Rh(C₂H₄)₂(a) → Rh(C₂H₄)(a) + C₂H₄(a) on the rhodium (111) surface / r²SCAN+rVV10//rev-vdW-DF2 (remark: the same calculation in rev-vdW-DF2 missed its lab check; the slab's lower magnetic state isn't used) / reaction barrier measured from the adsorbed reactant 0.11 eV
aqueous cleavage of the Si-O bond of Si(OH)3-OB(OH)3⁻ (a cluster model of borosilicate glass) by water (helped by H3PO4), associative attack at 1 molar etchant, with 3 more water molecules included explicitly / LC-ωPBE-D3(BJ)/SMD//B3LYP-D4 (remark: this method missed its lab check) / Gibbs free energy change from the separated reactants to the product complex at 25 °C -9.4 kJ mol⁻¹
gaseous NiF3, name: nickel trifluoride / binary-encounter-Bethe (BEB) theory on Hartree-Fock orbitals with an ωB97M-V threshold (remark: not checked against measurements; its ionization threshold is unsure; Hartree-Fock's electronic state may differ from DFT's) / Maxwellian EII rate coefficient at kT_e = 2 eV 7.2e-18 m³/s / Maxwellian EII rate coefficient at kT_e = 3 eV 1.4e-16 m³/s / Maxwellian EII rate coefficient at kT_e = 5 eV 2e-15 m³/s / Maxwellian EII rate coefficient at kT_e = 10 eV 1.9e-14 m³/s
gaseous diethoxy(methyl)silane (SiHMe(OEt)2), O atom (bonded to C and Si; one of 2 alike), isolated, in vacuum / r²SCAN on r²SCAN+rVV10 geometries / ground-state q_Bader(O) -1.39 e / Bader charge on O in the core-hole state, including the charge of the hole -0.78 e
H-passivated Si₀.₅Ge₀.₅(100)-2×1 (1 H/dimer atom) at an added O coverage of 13.1 atoms nm⁻², removal of one surface atom as GeO(g), 1.23 nm² surface cell / RPBE//r²SCAN+rVV10 (remark: not checked against measurements; a rebuilt layer, which a real surface needn't reach; an upper bound; one random arrangement of the alloy) / removal energy of the most easily removed site found, with surface species providing any ligands 2.90 eV
free-standing (011) slab of antipolar orthorhombic (Pbca) HfO₂ with 5 cation layers, hkl relative to a 10.0 Å × 5.2 Å × 5.0 Å cell, unpassivated / r²SCAN+rVV10 (remark: not checked against measurements) / energy of the parent bulk crystal relative to the bulk monoclinic (P21/c) phase 24.0 meV per cation
product complex (PC) for the ligand exchange Si(OCH₃)₄(g) + AlH₃(g) → SiH(OCH₃)₃(g) + AlH₂(CH₃O)(g), spin-zero state / ωB97X-D3(BJ) / ΔS with respect to the free reactants at 298 K and 1 bar -167.6 J/(mol K) / d(O–Al) of the additional bond between the reactants 1.86 Å / Mayer bond order (MBO) of the additional O–Al bond linking the reactants 0.60 / overall charge on the first reactant's atoms by Hirshfeld (stockholder) partitioning 0.04 e
fluorine–platinum neutral-atom pair in isolation, CM-frame energies, classical scattering off the repulsive wall of the lowest electronic state found / scalar-relativistic MP2 (remark: not checked against measurements) / transport cross section at 100 eV 3.10 Å² / transport cross section at 300 eV 1.92 Å² / transport cross section at 1000 eV 1.02 Å² / transport cross section at 3000 eV 0.503 Å²
polar o-phase HfO₂ with Si replacing 6.25% of the cations plane by plane, in adjacent cation planes normal to its b axis, zero stress, Hf₃₀Si₂O₆₄ supercell, single domain, axis 1 ∥ long axis, axis 3 ∥ P (fluorite reference) / r²SCAN (remark: not checked against measurements; the polar phase is strongly distorted; linear only in small strains) / stiffness matrix element C44 72 GPa / stiffness matrix element C55 34 GPa / stiffness matrix element C66 64 GPa
Al–F scission step Al(CH₃CH(CH₂)CH₃)F(a) → Al(CH₃CH(CH₂)CH₃)(a) + F(a) on the γ-TiAl(110) slab with Al termination / harmonic transition-state theory on rev-vdW-DF2 (remark: this method missed its lab check on barriers) / base-10 logarithm of the forward reaction rate constant in s⁻¹ at 200 °C 8.5 / base-10 logarithm of the forward reaction rate constant in s⁻¹ at 300 °C 9.2 / base-10 logarithm of the forward reaction rate constant in s⁻¹ at 400 °C 9.8 / log₁₀(k_−1/s⁻¹), reverse step, per site with θ = 1 for each reacting adsorbate, T = 300 °C 11.7
gas-phase reaction Al(CH3)ClF → Al(CH3)F + Cl / a collision-limit estimate on ωB97M(2)//PBE0-D3(BJ) with Lindemann falloff (remark: not checked against measurements) / upper bound on the rate constant as log10(k/s⁻¹), 300 °C, 100 Pa N₂ -28.8
Y₃Al₅O₁₂ garnet, W in an interstitial position (Wᵢ) / r²SCAN with HSE06 band edges (remark: a lower state may be missing; an unsure finite-size correction; such peaks were too low in GaN) / Eem (radiative h⁺ capture, initial charge +3) 2.17 eV